1. C10H22 (P-1), at 0.5 GPa: rVV10 (remark: doubtful) hole mass (harmonic mean over directions) 2.281 m_e
2. tetragonal rutile SnO₂: r2SCAN hole mass (harmonic mean over directions) 1.426 m_e
3. CaGa4O7 (C2/c), +0.5% uniaxial strain along [010]: EV93 (remark: doubtful) hole mass (harmonic mean over directions) 1.982 m_e
4. wurtzite-derived BeSiN₂, -0.5% equibiaxial strain in (010): LDA hole mass (harmonic mean over directions) 0.782 m_e
5. ordered Hg₀.₂₅Cd₀.₇₅S (R3m): PBEsol hole mass (harmonic mean over directions) 0.173 m_e
6. Fr2AsOF5 (I4mm): PBEsol (remark: doubtful: the cell isn't fully relaxed) hole mass (harmonic mean over directions) 2.518 m_e
7. Rb₂PbSe₂ (Ibam): r2SCAN hole mass (harmonic mean over directions) 2.464 m_e
8. KAsN2 (Fd-3m): r²SCAN+rVV10 (remark: doubtful) hole mass (harmonic mean over directions) 1.019 m_e